Ta4RhIn in I422
functional: HSE12s
atomic volume: 18.0 Å³ per atom

Mo2GaC MAX phase, uniaxial strain ε = -2.4% along [0001]
functional: PET-MAD-S 1.6 (machine-learned potential)
atomic volume: 13.2 Å³ per atom

RbLiSiF6 in P312
functional: PET-MAD-S 1.6 (machine-learned potential)
lowest zone-center optical phonon frequency (negative if imaginary): 71.78 cm^-1

Nb3CrAl2Si2 in P3m1
functional: DFT (PBEsol)
computed band gap Eg: 0.00 eV

TaMo4S6Se4 in P3m1
functional: r2SCAN+rVV10
density ρ: 6.191 g/cm3
mean nearest-neighbour (NN) spacing: 2.471 Å
a: 3.300 Å
c-axis lattice parameter: 30.51 Å
average of the 6 shortest interatomic distances from the Mo site: 2.473 Å

V2CuGa in Ama2
functional: PBEsol+DMFT
largest paramagnetic-state d-shell local moment at long times: 0.576 Bohr magnetons
largest instantaneous d-electron local moment: 2.038 Bohr magnetons
quasiparticle mass enhancement factor m*/mb: 1.456

PtF4 in I4_1md
functional: DFT (PBEsol)
remark: doubtful: the cell's symmetry or starting geometry may have kept it from a lower structure
me*: 3.91 m_e

ordered Ge0.5Si0.5O2 in Fdd2, uniaxial strain ε = +3% along [001]
functional: DFT (r2SCAN)
a: 4.795 Å
lattice parameter b: 9.656 Å
c-axis lattice parameter: 15.62 Å
density ρ: 3.025 g/cm3
mean nearest-neighbour (NN) spacing: 1.631 Å
minimum distance from Si to its nearest neighbors: 1.603 Å

WMo2Te6 in C2/m
functional: DFT (r2SCAN)
remark: doubtful: it includes the strain energy of another functional's geometry
heat of formation: -0.12 eV atom⁻¹

Li2BaCrO4 in I-42m
functional: hybrid DFT (HSE06)
density ρ: 4.283 g/cm3
mean nearest-neighbour (NN) spacing: 1.956 Å
a: 5.386 Å
c-axis lattice parameter: 7.142 Å
average of the 8 shortest interatomic distances from the Ba site: 2.750 Å

In5GaP6 in P3m1, biaxially strained by -1% in the (0001) plane
functional: GFN1-xTB (tight binding)
atomic volume: 25.4 Å³ per atom

ordered RbI1.5Br0.5 in C2/m
functional: hybrid DFT (HSE06)
computed minimum vertical band gap: 2.934 eV

Y2TiNiSi2 in P-4m2
functional: DFT (r2SCAN)
atomic volume: 19.0 Å³ per atom

Ta2Si5C7 in R3m
functional: DFT (PBEsol)
density of states within about 0.4 eV of the Fermi energy: 0.238 states/eV per atom

Cr2Fe2PtNi3 in I4mm
functional: PET-OMat-S (machine-learned potential)
atomic volume: 11.8 Å³ per atom

Cd2SnCuO4 in Imm2
functional: r2SCAN+rVV10
atomic volume: 14.8 Å³ per atom

NaBa4Ta3O12 in Im-3m, applied [110]–[001] shear of +4.5%
functional: DFT (PBEsol)
computed band gap Eg: 2.87 eV

ordered CdS0.4Se0.6 in I4/mmm, uniaxial strain ε = -2.4% along [001]
functional: hybrid DFT (HSE06)
computed band gap Eg: 0.53 eV

LuScNb2Si2 in P4mm
functional: DFT (r2SCAN)
a: 3.935 Å
c-axis lattice parameter: 7.434 Å
density ρ: 6.663 g/cm3
mean nearest-neighbour (NN) spacing: 2.776 Å

CrIrTe in Cmcm
functional: HSE06+D3(BJ)
atomic volume: 18.3 Å³ per atom

FePd2Au in R-3m
functional: PET-OMat-S (machine-learned potential)
lowest zone-center optical phonon frequency (negative if imaginary): 51.77 cm^-1

NiO2F in C222_1
functional: DFT (r2SCAN)
density of states within about 0.2 eV of the Fermi energy: 0.512 states/eV per atom
Hill shear modulus: 51.95 GPa
polycrystalline Young's modulus (Hill): 135.7 GPa
Poisson's ratio (Voigt–Reuss–Hill average): 0.306
polycrystalline longitudinal elastic wave velocity vl: 6.176 km s⁻¹
isotropic aggregate VS: 3.263 km s⁻¹

NaBaP in F-43m
functional: hybrid DFT (HSE06)
strong optical absorption onset E_onset at 10 μm⁻¹: 2.610 eV
reflectivity at 589 nm: 22.07 %
index of refraction at 589 nm: 2.772
589 nm extinction coefficient: 0.001
index of refraction at 193 nm: 1.353
193 nm extinction coefficient: 1.354

Fe7Si in I4/mmm
functional: DFT (PBEsol)
remark: without LO-TO splitting
highest optical phonon frequency at Γ: 360 cm^-1